DFT results

crystal  symmetry  system  functional  remark  result
ordered WS1.5Te0.5  P2/m  -  rev-vdW-DF2  -  calculated energy gap 0.58 eV
Li2TaBiO6  R3  Ti substituting for Ta, 1 in 4  r2SCAN meta-GGA  -  length of lattice vector a 5.197 Å; c-axis length 14.02 Å; average distance from the dopant site to its 6 nearest neighbors 1.978 Å; ΔV_atom/V_atom -0.505 %
Y3Zn2Al7  R-3m  -  HSE12s  doubtful  average DOS within approximately ±0.4 eV of the Fermi level 0.281 states/eV per atom
CaMgLa4Se2S4  Pm  -  GGA-PBEsol  -  enthalpy of formation -1.97 eV atom⁻¹
CaZnSbH  P3m1  neutral Zn on the Ca site (Zn_Ca), 36-atom cell, chemical potentials of the pure elements  r2SCAN+D3(BJ)+SOC  -  formation energy E_f 3.93 eV
Ti2Zn5Sn  Pbam  substitutional Zr impurity at the Ti site (Zr_Ti), 1-in-8 replacement  N12  -  average DOS within approximately ±0.4 eV of the Fermi level 0.454 states/eV per atom
ordered Ta0.75Nb1.25CN  Cm  substitutional O impurity at the N site (O_N) (site 4 of 4), 1-in-12 replacement  GGA-PBEsol  -  substitution energy E_sub -1.27 eV
La4SnSb2  I-42d  substitutional Ge impurity at the Sn site (Ge_Sn), 1-in-4 replacement  r2SCAN meta-GGA  -  substitution energy E_sub -0.04 eV
2Ha-tantalum diselenide  -  substitutional C impurity at the Se site (C_Se), 1-in-16 replacement  rVV10  -  substitution energy E_sub 2.18 eV
GdNiAl  P-62m  -  HSE06 hybrid DFT  -  calculated energy gap 0.00 eV
TaVO5  P4/n  (100) surface, 3.4 Å film  MS1  doubtful: the cell's symmetry or starting geometry may have kept it from a lower structure  calculated E_g (direct) 0.722 eV
LaIr2Ga2  P4/nmm  (100) face, 8.5 Å thick layer  BLYP  -  electron work function 3.34 eV